Computed values

1. orthorhombic Al2 Ga1 Hf1 (space group F222): DFT-LDA (remark: doubtful: it includes the strain energy of another functional's geometry) ΔH_mix relative to HfGa3 (I4/mmm) and HfAl3 (I4/mmm) 1.193 meV per atom